Calculated properties

formula & space group & case & functional & remark & result \\
\hline
rubidium protactinium tantalum oxide Rb2PaTaO6 & Fm-3m, #225 & - & hybrid DFT (HSE06) & - & theoretical minimum direct band gap 4.81 eV; theoretical Eg^SOC 4.65 eV \\
yttrium bismuth oxide Y3BiO6 & Ia-3, #206 & - & DFT (r2SCAN) & - & net spin moment 0.00 Bohr magnetons per atom \\
ScHfCuAl3 & P-3m1 & - & DFT (r2SCAN) & - & B0 114 GPa \\
lanthanum copper manganese oxide La24Cu7MnO48 & C2/m, #12 & - & r2SCAN+U & - & mean atomic volume 14.9 Å^3/atom \\
RbCu9HgMnSb4S13 & P1, #1 & - & hybrid DFT (HSE06) & - & net spin moment 0.17 Bohr magnetons per atom \\
Zn3IO6 & R3 & - & hybrid DFT (HSE06) & - & theoretical Eg 2.62 eV \\
C-type AlP3O9 & Cc, #9 & - & DFT (r2SCAN) & - & B0 70 GPa \\
gadolinium bismuth oxide Gd2BiO2 & I4/mmm, #139 & - & r2SCAN+rVV10 & - & B0 76 GPa \\
(001) Ga8Al7PbAs15S surface & Cm, #8 & - & DFT (r2SCAN) & - & surface energy 0.63 J m⁻² \\
TaAu2 & P6222 & - & DFT (PBEsol) & - & ΔHf 0.00 eV per atom \\
Cs2ZnO2 & I4/mmm & - & hybrid DFT (HSE06) & - & theoretical Eg 3.48 eV \\
(100) intermetallic TiNbAl2 surface & I4/mmm, #139 & - & DFT (PBEsol) & - & surface energy 1.93 J m⁻² \\
Y7As3Se6 & C2/m & (11-3) surface & r2SCAN+rVV10 & - & surface energy 0.68 J m⁻² \\
rhodium tin bismuth antimonide Rh4SnBi4Sb3 & P1, #1 & - & r2SCAN+rVV10 & - & ΔHf -0.35 eV per atom \\
CuHgBeAlTe4 & Pc, #7 & - & hybrid DFT (HSE06) & - & theoretical Eg 1.83 eV \\
tin vanadium oxide SnVO2 & R-3m, #166 & - & DFT (r2SCAN) & - & mass per unit volume 6.19 g/cm^3; ΔE vs. competing phases 133 meV/atom; energy of cohesion 5.29 eV per atom; total density of states (TDOS) at EF 0.19 per eV per atom \\
strontium iron oxide SrFe2O4 & I422, #97 & - & r2SCAN+U & - & ΔHf -1.95 eV per atom \\
Ni15Zn12Al2As2 & R-3m & - & DFT (r2SCAN) & - & mass per unit volume 8.02 g/cm^3; ΔE vs. competing phases 36 meV/atom; energy of cohesion 3.52 eV per atom; total density of states (TDOS) at EF 0.56 per eV per atom \\
thorium silicide ThSi2 & I41/amd, #141 & (100) surface & DFT (r2SCAN) & on (100), next to Th & Ea(CH4(g) dissociative adsorption, r2SCAN) 0.90 eV; dissociation barrier of adsorbed CH4 (r2SCAN) 1.06 eV; TS energy for CH4 bond scission calculated with the r2SCAN meta-GGA 0.90 eV; r2SCAN energy of CH4 fragments coadsorbed on neighboring sites -0.79 eV \\
intermetallic HfFeSn & F-43m, #216 & - & DFT (r2SCAN) & - & ΔHf -0.14 eV per atom \\
lutetium plutonium oxide LuPuO4 & R-3m, #166 & - & DFT (r2SCAN) & - & net spin moment 0.50 Bohr magnetons per atom \\
Ba9Ge4O & I4/m, #87 & - & DFT (r2SCAN) & - & shear elastic modulus 15 GPa; Young's modulus 39 GPa \\
HgAsO3I & P-1, #2 & - & r2SCAN+rVV10 & - & theoretical minimum direct band gap 1.61 eV \\
KY2Ge2Te2 & R-3m, #166 & - & r2SCAN+rVV10 & - & net spin moment 0.00 Bohr magnetons per atom \\